DFT results

Formula	Symmetry	Functional	Formation energy from the elements [eV per atom]
tin sesquiselenide (Sn₂Se₃)	Pnma, orthorhombic	PET-OMAD-S (machine-learned potential)	-0.38